Calculated properties

According to ωB97X-D3(BJ), gaseous MoO(HCOO)F3 has a dipole moment of 2.02 D. At the PBE0-D3(BJ) level, gaseous Cr(CO)5(NCMe) (NCMe: acetonitrile) shows a dipole moment of 7.56 D, a HOMO energy of -6.28 eV, a computed HOMO-LUMO gap of 5.08 eV, a zero-point energy of 238.0 kJ/mol, a standard entropy at 298 K of 515 J/(mol K) and a harmonic wavenumber of the strongest infrared band of 2067 cm-1. According to ωB97X-D3(BJ), gaseous Hf(OSiF(OSiH3)2)(CH3O)3 has a dipole moment of 4.32 D. At the scalar-relativistic r2SCAN level, an isolated pair of neutral Al and Ru atoms (lowest electronic state found, positive if the Ru end is positive) shows a dipole moment (1.1 Å apart) of 2.26 D, a dipole moment (1.2 Å apart) of 1.79 D, a dipole moment (1.3 Å apart) of 1.13 D, a dipole moment (1.4 Å apart) of 1.15 D, a dipole moment (1.5 Å apart) of 0.65 D and a dipole moment (1.6 Å apart) of 0.49 D.